First-principles data

1. InCo2CsCl8 (R-3): r2SCAN+U+rVV10 Cs 5p orbital occupancy per atom 6.0, centre of gravity of the occupied Cs 5p states with respect to the top of the valence band -6.14 eV, Co 3d orbital occupancy per atom 7.2, centre of gravity of the occupied Co 3d states with respect to the top of the valence band -3.04 eV, In 5s orbital occupancy per atom 0.8, centre of gravity of the occupied In 5s states with respect to the top of the valence band -7.14 eV
2. BiMnK (P4/nmm): r2SCAN+rVV10 Bi 6p orbital occupancy per atom 4.5, centre of gravity of the occupied Bi 6p states with respect to the top of the valence band -1.86 eV
3. Ca2BaTe3 (P-3m1): r2SCAN+rVV10 Ba 5p orbital occupancy per atom 6.0, centre of gravity of the occupied Ba 5p states with respect to the top of the valence band -12.84 eV, Te 5s orbital occupancy per atom 1.8, centre of gravity of the occupied Te 5s states with respect to the top of the valence band -9.85 eV, Te 5p orbital occupancy per atom 5.4, centre of gravity of the occupied Te 5p states with respect to the top of the valence band -1.46 eV
4. C20H14ClFeNO2 (P-1): r2SCAN+rVV10 C 2p orbital occupancy per atom 2.7, centre of gravity of the occupied C 2p states with respect to the top of the valence band -5.47 eV, O 2p orbital occupancy per atom 4.6, centre of gravity of the occupied O 2p states with respect to the top of the valence band -4.42 eV, Cl 3p orbital occupancy per atom 5.1, centre of gravity of the occupied Cl 3p states with respect to the top of the valence band -3.98 eV
5. Zn3HfSc2 (P-3m1): DFT-r2SCAN Sc 3d orbital occupancy per atom 2.1, occupied Sc 3d band center relative to the Fermi level -1.59 eV, Hf 5d orbital occupancy per atom 3.7, occupied Hf 5d band center relative to the Fermi level -1.77 eV, Zn 3d orbital occupancy per atom 9.9, occupied Zn 3d band center relative to the Fermi level -7.25 eV
6. PuLa2Na3S6 (C2/m): r2SCAN+rVV10 S 3p orbital occupancy per atom 4.8, centre of gravity of the occupied S 3p states with respect to the top of the valence band -2.64 eV
7. Ni10LaSi2 (P4/nmm): DFT-r2SCAN Si 3p orbital occupancy per atom 3.1, occupied Si 3p band center relative to the Fermi level -4.62 eV
8. PaK5F9 (Cmc2_1): DFT-r2SCAN K 3p orbital occupancy per atom 6.0, centre of gravity of the occupied K 3p states with respect to the top of the valence band -14.76 eV, Pa 6d orbital occupancy per atom 1.1, centre of gravity of the occupied Pa 6d states with respect to the top of the valence band -7.23 eV, Pa 5f orbital occupancy per atom 1.6, centre of gravity of the occupied Pa 5f states with respect to the top of the valence band -2.53 eV
9. TlRu2P4O14 (P-1): DFT-r2SCAN P 3p orbital occupancy per atom 1.0, centre of gravity of the occupied P 3p states with respect to the top of the valence band -7.29 eV, O 2p orbital occupancy per atom 4.8, centre of gravity of the occupied O 2p states with respect to the top of the valence band -5.14 eV
10. In3Au2Pd2 (Cmmm): DFT-r2SCAN In 5p orbital occupancy per atom 2.2, occupied In 5p band center relative to the Fermi level -4.08 eV
11. Zr3Co6Ge2 (Im-3m): DFT-r2SCAN Ge 4p orbital occupancy per atom 3.3, occupied Ge 4p band center relative to the Fermi level -3.90 eV
12. PbI2O6 (P2_1/c): DFT-r2SCAN O 2p orbital occupancy per atom 4.9, centre of gravity of the occupied O 2p states with respect to the top of the valence band -2.37 eV
13. CrNi9Zn2 (P4/mmm): DFT-r2SCAN Cr 3d orbital occupancy per atom 5.1, occupied Cr 3d band center relative to the Fermi level -2.59 eV, Ni 3d orbital occupancy per atom 8.9, occupied Ni 3d band center relative to the Fermi level -2.01 eV, Zn 3d orbital occupancy per atom 10, occupied Zn 3d band center relative to the Fermi level -7.26 eV
14. Fe15O16 (C2/m): r2SCAN+U Fe 3d orbital occupancy per atom 6.1, centre of gravity of the occupied Fe 3d states with respect to the top of the valence band -4.13 eV, O 2p orbital occupancy per atom 5.2, centre of gravity of the occupied O 2p states with respect to the top of the valence band -4.47 eV
15. Sr3Ba3As2P4 (P-62m): r2SCAN+rVV10 Ba 5p orbital occupancy per atom 6.0, centre of gravity of the occupied Ba 5p states with respect to the top of the valence band -12.90 eV, As 4s orbital occupancy per atom 1.7, centre of gravity of the occupied As 4s states with respect to the top of the valence band -9.79 eV, As 4p orbital occupancy per atom 4.5, centre of gravity of the occupied As 4p states with respect to the top of the valence band -1.77 eV
16. NpSi2 (I4_1/amd): DFT-r2SCAN Np 6d orbital occupancy per atom 2.6, occupied Np 6d band center relative to the Fermi level -3.37 eV, Np 5f orbital occupancy per atom 4.2, occupied Np 5f band center relative to the Fermi level -1.02 eV, Si 3p orbital occupancy per atom 2.7, occupied Si 3p band center relative to the Fermi level -4.15 eV